With HSE06 on r2SCAN geometries, we obtain for an O atom (bonded to 2 In and 2 Zn; 2.84 Å from the defect) at interstitial H (charge -1; as H on metal; nearest metals In at 1.9 Å, In at 2.2 Å, Ga at 2.8 Å, Zn at 2.9 Å and In at 2.9 Å) in a-InGaZnO (In:Ga:Zn = 3:1:1) (remark: such values missed their lab check; a learned potential made the glass; usually not the lowest form at this charge) a quadrupole coupling C_Q of ¹⁷O of -1.76 MHz.
With HSE06 on r2SCAN geometries, we obtain for an O atom (bonded to 2 In and 1 Zn; 3.19 Å from the defect) at interstitial H (charge -1; as H on metal; nearest metals Ga at 1.6 Å, In at 1.9 Å, Zn at 2.7 Å, Zn at 3.0 Å and Ga at 3.2 Å) in a-InGaZnO (In:Ga:Zn = 2:1:3) (remark: such values missed their lab check; a learned potential made the glass; usually not the lowest form at this charge) a quadrupole coupling C_Q of ¹⁷O of 6.00 MHz.
Calculations on the ligand transfer F* + BCl3 → Cl* + BFCl2, which hands Cl to a top Sn atom (originally bonded to 6 F; already with 1 Cl in place of as many F) on SnF4 surface with (001) orientation (A = 1.65 nm² per surface cell) with r2SCAN+rVV10 yield a zero-point correction to the activation barrier (from the adsorbed state) of 0.01 eV, a zero-point correction to the transition-state energy (relative to the separated reactants) of 0.03 eV and a zero-point correction to the adsorption energy before reaction of 0.01 eV.
Calculations on an excess Zn atom in non-crystalline HfO2 (Fermi energy at midgap) with r2SCAN+rVV10 on r2SCAN geometries (remark: not checked against measurements; a learned potential made the glass) yield a most stable charge state of 2 e.
With HSE06-D3(BJ)//r2SCAN+rVV10, we obtain for the reaction CH3* → CH2* + H* (decomposition of an adsorbed fragment; the group's H moves to a surface P atom that is three or more bonds from its site, and its C atom bonds to a surface Ga atom that is two bonds from its site) at two bonded surface atoms (Ga-CH3 and P-H) on (110) surface of GaP, otherwise clean (lateral cell size 1.25 nm²) (remark: r2SCAN+rVV10 missed its lab check on barriers) an activation barrier of 3.12 eV and a reverse barrier of 0.89 eV.
Calculations on Hf on Al's site next to Si on Al's site in θ-Al2O3 (space group C2/m) (charge +1, spin 1/2, on the Al site with 4 O at a mean 1.77 Å and the Al site with 6 O at a mean 1.93 Å, about Cs symmetry, nucleus: Al with 6 O at 1.84 to 2.01 Å, 4.38 Å from the atom with the most spin) with DD-PBE0 on HSE06 geometries (remark: this charge is never the stable one) yield a net spin on the atom (in its Voronoi cell) of 0.007 electrons.
With r2SCAN, we obtain for a Ga-on-Ir substitution in IrO2 (space group P4_2/mnm, no. 136) a Bader charge of Ga of 2.04 e, a magnetic moment of Ga of 0 μB, a relaxation volume of -2.1 Å³ and a shortest Ga-O distance of 1.96 Å.
Calculations on a gain peak (mostly the antisymmetric C-H stretch of CH3 bonded to N; the higher in wavenumber of 2 such) in the infrared difference spectrum (after less before, reacting groups only, field normal to the surface, 20 cm-1 line width) of the step Si-H* + HfCp(NMe2)3 → Si-Hf(C5H5)(NMe2)2* + HNMe2 on Si(100)-(2×1), with one H on each dimer atom (1.2 nm² cell) with r2SCAN+rVV10 (remark: not checked against measurements; the product may have lower forms) yield an infrared intensity gained (per cell, as that of one line of the same height) of 3.2 km/mol.
Calculations on a free-standing (10-11) nanofilm (thickness 0.43 nm) of TaSi2 (space group P6_222, no. 180) (11 atomic planes thick, silicon outermost on each side, initially 0.67 Å from the silicon plane beneath) with r2SCAN (remark: magnetic here, unlike the bulk, perhaps spuriously) yield a relaxed interlayer spacing (layers 1 and 2 from the top) of 0.202 Å, a relaxed interlayer spacing (layers 2 and 3 from the top) of 0.521 Å and a relaxed interlayer spacing (layers 3 and 4 from the top) of 0.584 Å.
Calculations on Pd(i) migration in V2N (space group P-31m, no. 162) with RPBE on r2SCAN geometries (remark: not checked against measurements) yield a migration barrier (within the (001) plane) of 1.85 eV, a migration barrier (in all three dimensions) of 2.89 eV and a solution energy at the highest saddle (against bulk Pd) of 6.77 eV.
Calculations on a free-standing (0001) nanofilm (thickness 5.1 nm) of Ti (space group P6_3/mmc, no. 194) (22-layer slab) with r2SCAN (remark: magnetic here, unlike the bulk, perhaps spuriously) yield a relaxed interlayer spacing (layers 1 and 2 from the top) of 2.197 Å, a relaxed interlayer spacing (layers 2 and 3 from the top) of 2.404 Å and a relaxed interlayer spacing (layers 3 and 4 from the top) of 2.285 Å.
Calculations on an In atom (bonded to 5 O; 2.50 Å from the defect) at an O vacancy (charge +2; the missing O was bonded to 3 In; nearest metals In at 2.5 Å, In at 2.6 Å, In at 3.0 Å, Zn at 3.2 Å and Zn at 3.4 Å) in a-InGaZnO (In:Ga:Zn = 3:1:2) with r2SCAN (remark: not checked against measurements; a learned potential made the glass; without the cell's charged background, about 0.2 eV higher per unit of positive charge; with the core hole its sign may differ) yield an initial-state In 1s binding-energy shift (relative to its element's mean in the defect-free film) of 0.18 eV and an initial-state In 1s binding-energy shift (relative to the same atom without the defect) of 0.03 eV.
Calculations on an O atom (bonded to 3 Ga; 3.06 Å from the defect) (the lower in coupling of 2 such) at an O vacancy with one H 3.0 Å away (charge -1; as H on metal; the missing O was bonded to 3 Ga; the metals nearest to the vacant site are Ga at 1.5 Å, Ga at 1.8 Å, Ga at 2.3 Å, Ga at 3.2 Å and Ga at 3.5 Å) in Ga2O3 (amorphous) with r2SCAN (remark: such values missed their lab check; a learned potential made the glass; metals trap two of the electrons) yield a quadrupole coupling C_Q of ¹⁷O of -4.88 MHz and a field-gradient asymmetry η of 0.87.
Calculations on an Ag-on-Al substitution in wurtzite AlN (charge state -2) with r2SCAN + T-matrix (remark: not checked against measurements; the defect's scattering is probably a little low; a charged defect's resonance can depend on the cell's size) yield a lowest resonant phonon-scattering frequency (sharp or broad, from the scattering phase shifts) of 2.5 THz.
With r2SCAN+rVV10, we obtain for Li/B co-doped zinc-blende ZnO (4.17% Li and 4.17% B, as fractions of cation sites) (unstressed, disorder represented by a single Zn44Li2B2O48 quasirandom cell) (remark: not checked against measurements) an energy relative to the wurtzite phase of 19.2 meV per formula unit.
With a mean-field microkinetic model on RPBE//rev-vdW-DF2 (worse than guessing on published processes), we obtain for thermal ALD of Rh on the Rh(111) surface from alternating pulses of [RhCl(CO)2]2 and (CH3)2NNH2 (doses: 10 Pa for 2 s then 100 Pa for 10 s, with 5 s purges) (remark: this model missed its lab check; the model has no sink for the precursor's carbon, so any that stays limits growth; unlimited, CVD-like growth from an endless supply of gas) a net Rh growth per cycle (200 °C) of 6.6 atoms/nm² and a net Rh growth per cycle (300 °C) of 540 atoms/nm².
With RPBE on rescaled rev-vdW-DF2 geometries, we obtain for Si-terminated tetragonal WSi2(112) with Sc substituted for one first-layer Si atom (remark: the same calculation in rev-vdW-DF2 missed its lab check on pure metals) a substitution energy (Sc taken from solid Sc, Si returned to solid Si) of -0.99 eV and a segregation energy (from the like site 4.4 Å deep, negative if this site is favored) of -2.12 eV.
Calculations on a polar o-phase (Pca21) Hf0.5Zr0.5O2 (001) film with 6 layers of metal ions and vacuum on both sides (c polar axis, Hf and Zr ordered in alternate planes, 1×2 lateral cell, 2 pairs of OH⁻ (positive face) and H⁺ (negative face), 1 Zn at Hf sites plus 1 O vacancy per 53 Å² cell, dopants in the innermost layers) with one-shot HSE06 on r2SCAN+rVV10 orbitals and geometries (remark: not checked against measurements; the doped film is only metastable; sensitive to the arrangement of H; the k-mesh can miss a band edge) yield an ionisation energy (polarization's positive face) of 7.18 eV, an ionisation energy (polarization's negative face) of 6.55 eV, an electron affinity (polarization's positive face) of 2.16 eV, an electron affinity (polarization's negative face) of 1.54 eV and a calculated band gap (counting any surface states) of 5.0 eV.
With HSE06 ΔSCF on r2SCAN geometries, we obtain for the Si–vacancy complex (Si(Hf)–V(O)) in hafnon (HfSiO4) (charge 0, atom: O with 2 Si at 1.67 to 1.71 Å and 1 Hf at 2.19 Å, 1.7 Å from the defect) (remark: such values missed their lab check) a core-level O 1s binding-energy shift (relative to the perfect crystal) of 1.50 eV.
With HSE06 on r2SCAN geometries, we obtain for an O atom (bonded to 1 Ga and 3 Zn at 1.84 to 2.11 Å) in amorphous ternary oxide containing gallium and zinc in a mole ratio of 1 to 5 (melt-quench model no. 3, without defects) (remark: such values missed their lab check; a learned potential made the glass) a quadrupole coupling C_Q of ¹⁷O of 2.55 MHz.
With r2SCAN, we obtain for an O atom (bonded to 2 In and 1 Ga; 3.01 Å from the defect) at interstitial H (charge -1; as H on metal; nearest metals Ga at 1.6 Å, Zn at 2.2 Å, Zn at 2.6 Å, Ga at 3.1 Å and Ga at 3.2 Å) in a-InGaZnO (In:Ga:Zn = 1:2:1) (remark: such values missed their lab check; a learned potential made the glass; usually not the lowest form at this charge; includes a lasting rearrangement of the glass) a quadrupole coupling C_Q of ¹⁷O of 5.36 MHz and a field-gradient asymmetry η of 0.47.
With all-electron r2SCAN ΔSCF on r2SCAN+rVV10 geometries, we obtain for a C atom (bonded to 3 H and C) of gaseous ethyldimethylamine (NEtMe2) (single molecule in vacuum) a core-level C 1s binding-energy shift (relative to C bonded to 4 H in gaseous CH4) of -0.34 eV.
Calculations on the gas-phase dissociation CoH(iPr-amd) → CoH + iPr-amd (iPr-amd: N,N'-diisopropylacetamidinato) with PBE0-D3(BJ)//ωB97X-D3(BJ) (remark: not checked against measurements; the double hybrid and the other functionals disagree) yield a bond dissociation energy at 0 K of 3.57 eV.
Calculations on the polar Pca2₁ phase of ZrO2 with 12.5 cat.% La and 6.25 cat.% W (unstressed, disorder represented by a single Zr26La4W2O64 quasirandom cell) with HSE06 (remark: not checked against measurements) yield a mean optical permittivity of 4.66.